Calculated properties

amorphous In-Ga-Zn-O (In:Ga:Zn = 1:1:4), Zn atom (bonded to 4 O; 3.20 Å from the defect) at an O vacancy with one H 3.0 Å away (charge -1; as H on metal; the missing O was bonded to 1 In and 2 Zn; the metals nearest to the vacant site are In at 1.5 Å, Zn at 1.7 Å, Zn at 2.6 Å, Ga at 3.1 Å and Zn at 3.1 Å) by LAK on r2SCAN geometries (remark: such values missed their lab check; a learned potential made the glass; metals trap two of the electrons, and in HSE06 such forms are almost never as stable as charge +1) → C_Q (e²qQ/h) of ⁶⁷Zn -25.1 MHz
amorphous In-Zn oxide (In:Zn = 1:1), Zn atom (bonded to 4 O at 1.95 to 2.04 Å), defect-free, quenched sample 5 by r2SCAN (remark: such values missed their lab check; a learned potential made the glass) → C_Q (e²qQ/h) of ⁶⁷Zn 17.6 MHz, EFG tensor asymmetry 0.34
amorphous gallium zinc oxide with an atomic Ga:Zn ratio of 1:5, Zn atom (bonded to 4 O; 3.95 Å from the defect) at interstitial H (charge -1; as a hydroxyl; nearest metals Zn at 2.5 Å, Zn at 2.6 Å, Zn at 2.7 Å, Zn at 2.8 Å and Zn at 2.9 Å) by LAK on r2SCAN geometries (remark: such values missed their lab check; a learned potential made the glass; metals trap two of the electrons, and in HSE06 such forms are almost never as stable as charge +1; includes a lasting rearrangement of the glass) → C_Q (e²qQ/h) of ⁶⁷Zn 13.9 MHz
amorphous In-Ga-Zn oxide (In:Ga:Zn = 1:3:6), Zn atom (bonded to 4 O; 3.97 Å from the defect) at interstitial H (charge +1; as a hydroxyl; nearest metals Zn at 2.5 Å, Zn at 2.5 Å, Zn at 2.6 Å, Ga at 3.1 Å and In at 3.6 Å) by r2SCAN (remark: such values missed their lab check; a learned potential made the glass; includes a lasting rearrangement of the glass) → C_Q (e²qQ/h) of ⁶⁷Zn 24.6 MHz, EFG tensor asymmetry 0.77
amorphous In-Zn oxide (In:Zn = 1:5), Zn atom (bonded to 4 O; 3.90 Å from the defect) at an O vacancy with one H 4.0 Å away (charge -1; as H on metal; the missing O was bonded to 4 Zn; the metals nearest to the vacant site are In at 1.9 Å, Zn at 2.0 Å, Zn at 2.0 Å, Zn at 2.0 Å and In at 3.2 Å) by LAK on r2SCAN geometries (remark: such values missed their lab check; a learned potential made the glass; it may ionize in a larger cell; metals trap two of the electrons, and in HSE06 such forms are almost never as stable as charge +1) → C_Q (e²qQ/h) of ⁶⁷Zn 33.8 MHz
amorphous In-Ga-Zn-O (In:Ga:Zn = 1:2:1), Zn atom (bonded to 5 O at 1.96 to 2.39 Å), pristine, quenched model 5 by r2SCAN (remark: such values missed their lab check; a learned potential made the glass) → C_Q (e²qQ/h) of ⁶⁷Zn -17.9 MHz, EFG tensor asymmetry 0.64
amorphous gallium zinc oxide with an atomic Ga:Zn ratio of 1:2, Zn atom (bonded to 4 O; 3.30 Å from the defect) at interstitial H (charge -1; as a hydroxyl; nearest metals Zn at 2.3 Å, Zn at 2.4 Å, Zn at 2.4 Å, Zn at 2.7 Å and Ga at 2.9 Å) by HSE06 on r2SCAN geometries (remark: such values missed their lab check; a learned potential made the glass; it may ionize in a larger cell; metals trap two of the electrons, and in HSE06 such forms are almost never as stable as charge +1; includes a lasting rearrangement of the glass) → C_Q (e²qQ/h) of ⁶⁷Zn 24.6 MHz
amorphous In-Ga-Zn oxide (In:Ga:Zn = 5:1:3), Zn atom (bonded to 4 O; 2.84 Å from the defect) at an O vacancy (charge +2; the missing O was bonded to 2 In and 2 Zn; nearest metals In at 2.3 Å, In at 2.5 Å, Zn at 2.5 Å, Zn at 2.7 Å and Zn at 2.8 Å) by r2SCAN (remark: such values missed their lab check; a learned potential made the glass; includes a lasting rearrangement of the glass) → C_Q (e²qQ/h) of ⁶⁷Zn 18.0 MHz, EFG tensor asymmetry 0.61
melt-quenched amorphous InGaZnO4 (quench rate 270 K/ps), Zn atom (bonded to 4 O; to 3 O without the defect; 3.04 Å from the defect) at an O vacancy with one H 3.0 Å away (charge -1; as H on metal; the missing O was bonded to 1 In, 1 Ga and 1 Zn; the metals nearest to the vacant site are Zn at 1.6 Å, In at 2.0 Å, Ga at 2.5 Å, Zn at 3.1 Å and Zn at 3.5 Å) by HSE06 on r2SCAN geometries (remark: such values missed their lab check; a learned potential made the glass; it may ionize in a larger cell; metals trap two of the electrons, and in HSE06 such forms are almost never as stable as charge +1; includes a lasting rearrangement of the glass) → C_Q (e²qQ/h) of ⁶⁷Zn 15.7 MHz
amorphous indium zinc oxide with an atomic In:Zn ratio of 1:3, Zn atom (bonded to 4 O; 3.74 Å from the defect) at an O vacancy holding two H (charge 0; as two H on metals; the missing O was bonded to 3 In and 1 Zn; nearest metals In at 1.7 Å, Zn at 2.3 Å, In at 2.4 Å, In at 2.7 Å and In at 3.6 Å) by LAK on r2SCAN geometries (remark: such values missed their lab check; a learned potential made the glass; the sign means little, as η is near 1) → C_Q (e²qQ/h) of ⁶⁷Zn -23.0 MHz
amorphous indium zinc oxide with an atomic In:Zn ratio of 1:2, Zn atom (neighbours O at 1.88, 1.91, 2.02 and 2.41 Å; nearest metal Zn at 2.77 Å; 2.28 Å from the defect) at an O vacancy (charge +2; the missing O was bonded to 2 In and 2 Zn; nearest metals Zn at 2.3 Å, Zn at 2.3 Å, In at 2.7 Å, In at 3.0 Å and Zn at 3.0 Å) by r2SCAN (remark: such values missed their lab check; a learned potential made the glass) → C_Q (e²qQ/h) of ⁶⁷Zn 44.2 MHz, EFG tensor asymmetry 0.71
amorphous In-Ga-Zn oxide (In:Ga:Zn = 1:1:2), Zn atom (bonded to 4 O; 3.91 Å from the defect) at an O vacancy (charge 0; the missing O was bonded to 1 In and 2 Zn; nearest metals Zn at 1.9 Å, Zn at 2.0 Å, Ga at 2.7 Å, In at 2.7 Å and Zn at 3.5 Å) by r2SCAN (remark: such values missed their lab check; a learned potential made the glass) → C_Q (e²qQ/h) of ⁶⁷Zn 32.6 MHz, EFG tensor asymmetry 0.42
amorphous indium zinc oxide with an atomic In:Zn ratio of 5:1, Zn atom (bonded to 4 O at 1.93 to 1.98 Å), pristine, quenched model 7 by HSE06 on r2SCAN geometries (remark: such values missed their lab check; a learned potential made the glass) → C_Q (e²qQ/h) of ⁶⁷Zn 12.1 MHz
amorphous In-Ga-Zn oxide (In:Ga:Zn = 1:3:2), Zn atom (bonded to 3 O; to 4 O without the defect; 1.89 Å from the defect) at an O vacancy (charge 0; the missing O was bonded to 2 Ga and 1 Zn; nearest metals Ga at 1.5 Å, Ga at 1.6 Å, Zn at 1.9 Å, Ga at 3.5 Å and Zn at 3.5 Å) by HSE06 on r2SCAN geometries (remark: such values missed their lab check; a learned potential made the glass) → C_Q (e²qQ/h) of ⁶⁷Zn 27.9 MHz
amorphous In-Ga-Zn-O (In:Ga:Zn = 5:1:6), Zn atom (bonded to 4 O at 1.90 to 2.13 Å), pristine, quenched model 5 by HSE06 on r2SCAN geometries (remark: such values missed their lab check; a learned potential made the glass) → C_Q (e²qQ/h) of ⁶⁷Zn 25.5 MHz
amorphous indium zinc oxide with an atomic In:Zn ratio of 2:1, Zn atom (bonded to 4 O at 1.97 to 2.04 Å), pristine, quenched model 8 by HSE06 on r2SCAN geometries (remark: such values missed their lab check; a learned potential made the glass) → C_Q (e²qQ/h) of ⁶⁷Zn 31.2 MHz
amorphous gallium zinc oxide with an atomic Ga:Zn ratio of 5:1, Zn atom (bonded to 4 O; 2.54 Å from the defect) at an O vacancy (charge 0; the missing O was bonded to 2 Ga and 1 Zn; nearest metals Ga at 1.2 Å, Ga at 1.6 Å, Zn at 2.5 Å, Ga at 3.1 Å and Ga at 3.3 Å) by LAK on r2SCAN geometries (remark: such values missed their lab check; a learned potential made the glass) → C_Q (e²qQ/h) of ⁶⁷Zn 36.6 MHz
amorphous gallium zinc oxide with an atomic Ga:Zn ratio of 2:1, Zn atom (with a share of the trapped electrons; neighbours O at 1.99, 2.00 and 2.06 Å; nearest metal Ga at 2.56 Å; 4.32 Å from the defect) at interstitial H (charge -1; as a hydroxyl; nearest metals Ga at 2.4 Å, Ga at 2.4 Å, Ga at 2.7 Å, Zn at 2.8 Å and Ga at 3.1 Å) by HSE06 on r2SCAN geometries (remark: such values missed their lab check; a learned potential made the glass; metals trap two of the electrons; includes a lasting rearrangement of the glass; the sign means little, as η is near 1) → C_Q (e²qQ/h) of ⁶⁷Zn -13.4 MHz, EFG tensor asymmetry 0.92
amorphous In-Ga-Zn-O (In:Ga:Zn = 2:3:1), Zn atom (bonded to 4 O; to 5 O without the defect; 2.26 Å from the defect) at an O vacancy (charge +2; the missing O was bonded to 2 In and 2 Zn; nearest metals In at 1.8 Å, Zn at 2.0 Å, Zn at 2.3 Å, In at 3.0 Å and Ga at 3.3 Å) by HSE06 on r2SCAN geometries (remark: such values missed their lab check; a learned potential made the glass) → C_Q (e²qQ/h) of ⁶⁷Zn 47.9 MHz
amorphous Ga-Zn oxide (Ga:Zn = 1:1), Zn atom (bonded to 4 O; to 5 O without the defect; 2.87 Å from the defect) at interstitial H (charge +1; as a hydroxyl; nearest metals Ga at 2.4 Å, Zn at 2.6 Å, Ga at 2.7 Å, Zn at 2.9 Å and Ga at 3.1 Å) by HSE06 on r2SCAN geometries (remark: such values missed their lab check; a learned potential made the glass; the sign means little, as η is near 1) → C_Q (e²qQ/h) of ⁶⁷Zn -23.5 MHz
amorphous In-Ga-Zn-O (In:Ga:Zn = 2:1:3), Zn atom (bonded to 4 O; 3.89 Å from the defect) at an O vacancy (charge 0; the missing O was bonded to 1 In, 1 Ga and 2 Zn; nearest metals Zn at 1.6 Å, Zn at 1.6 Å, In at 2.0 Å, Ga at 2.3 Å and Zn at 3.3 Å) by r2SCAN (remark: such values missed their lab check; a learned potential made the glass) → C_Q (e²qQ/h) of ⁶⁷Zn 16.0 MHz, EFG tensor asymmetry 0.34
amorphous In-Ga-Zn-O (In:Ga:Zn = 3:1:1), Zn atom (bonded to 5 O; 2.95 Å from the defect) at interstitial H (charge -1; as a hydroxyl; nearest metals Zn at 2.5 Å, In at 2.6 Å, In at 2.6 Å, Ga at 2.6 Å and In at 2.9 Å) by r2SCAN (remark: such values missed their lab check; a learned potential made the glass; metals trap two of the electrons, and in HSE06 such forms are almost never as stable as charge +1; includes a lasting rearrangement of the glass) → C_Q (e²qQ/h) of ⁶⁷Zn -22.1 MHz, EFG tensor asymmetry 0.42